Simulation summary

SrCaNi8Sn4 (I422) by r2SCAN meta-GGA -> formation energy from the elements -0.30 eV per atom
monoclinic ZrTi₂Pd₄As₄ (No. 6) by r2SCAN meta-GGA -> formation energy from the elements -0.81 eV per atom
cubic CaYPdGa (No. 216) by r2SCAN meta-GGA -> formation energy from the elements -0.65 eV per atom
triclinic CmBr₄ (No. 2) by r2SCAN+rVV10 -> formation energy from the elements -1.62 eV per atom
tetragonal NaTl₄Np₃O₁₂ (No. 139) by r2SCAN+U -> formation energy from the elements -2.21 eV per atom
orthorhombic V₂PdPt₃ (No. 25) by r2SCAN meta-GGA -> formation energy from the elements -0.55 eV per atom
rhombohedral TiNb₃Fe₈ (No. 160) by r2SCAN meta-GGA -> formation energy from the elements -0.06 eV per atom
cubic Tm₂CdS₄ (No. 227) by r2SCAN meta-GGA -> formation energy from the elements -1.97 eV per atom
CaMgP2Se6 (R3) by r2SCAN+rVV10 -> formation energy from the elements -0.87 eV per atom
rhombohedral K₄Na₃AgCl₈ (No. 166) by r2SCAN+rVV10 -> formation energy from the elements -2.01 eV per atom
VMnNi6 (P4/mmm) by r2SCAN meta-GGA -> formation energy from the elements -0.20 eV per atom
Ba3Rh (C2/m) by r2SCAN+rVV10 -> formation energy from the elements -0.19 eV per atom
triclinic Ag₄InF₇ (No. 2) by r2SCAN meta-GGA -> formation energy from the elements -1.68 eV per atom
rhombohedral Sc₄Ru₂ZnSn (No. 166) by r2SCAN meta-GGA -> formation energy from the elements -0.55 eV per atom
NaBa3NpO6 (R-3c) by r2SCAN+U -> formation energy from the elements -3.00 eV per atom
tetragonal PdPt₉Zn₂ (No. 123) by r2SCAN meta-GGA -> formation energy from the elements -0.27 eV per atom